Q: What does DFT-r2SCAN give for rhombohedral Ca3Pt8Ge (#160)?
A: The electronic DOS at the Fermi energy is 0.59 per eV per atom.

Q: What does DFT-r2SCAN give for tetragonal BaRhIn6 (#123)?
A: The electronic DOS at the Fermi energy is 0.37 per eV per atom.

Task: estimate the DFT-r2SCAN result for hexagonal Ta3VS6 (#182).
Answer: electronic DOS at the Fermi energy 0.059 per eV per atom

Q: What does DFT-r2SCAN give for Mg4In15Ga (P4/mmm)?
A: The electronic DOS at the Fermi energy is 0.39 per eV per atom.

Task: estimate the DFT-r2SCAN result for hexagonal ScRhAl (#189).
Answer: electronic DOS at the Fermi energy 0.60 per eV per atom

Q: What does DFT-r2SCAN give for orthorhombic MgRhCu (#74)?
A: The electronic DOS at the Fermi energy is 0.69 per eV per atom.

Q: What does DFT-r2SCAN give for InAl5 (C2/m)?
A: The electronic DOS at the Fermi energy is 0.38 per eV per atom.

Task: estimate the r2SCAN+rVV10 result for trigonal Nb2SeS3 (#156).
Answer: electronic DOS at the Fermi energy 0.44 per eV per atom

Task: estimate the DFT-r2SCAN result for tetragonal Sr2Cu4AlSi3 (#115).
Answer: electronic DOS at the Fermi energy 0.39 per eV per atom

Task: estimate the DFT-r2SCAN result for tetragonal Ti5CoGa4 (#123).
Answer: electronic DOS at the Fermi energy 0.62 per eV per atom

Q: What does DFT-r2SCAN give for tetragonal VPd15Sn4 (#123)?
A: The electronic DOS at the Fermi energy is 0.21 per eV per atom.

Q: What does DFT-r2SCAN give for hexagonal Hf3RhIr2Al3 (#189)?
A: The electronic DOS at the Fermi energy is 0.45 per eV per atom.

Q: What does r2SCAN+U give for orthorhombic La2CoO5 (#62)?
A: The electronic DOS at the Fermi energy is 0.22 per eV per atom.

Task: estimate the DFT-r2SCAN result for Ho3Ni6Ga2 (Im-3m).
Answer: electronic DOS at the Fermi energy 0.61 per eV per atom

Q: What does DFT-r2SCAN give for orthorhombic Tb2Rh3Ge5 (#72)?
A: The electronic DOS at the Fermi energy is 0.46 per eV per atom.

Task: estimate the DFT-r2SCAN result for La2RhAl7 (P-4m2).
Answer: electronic DOS at the Fermi energy 0.34 per eV per atom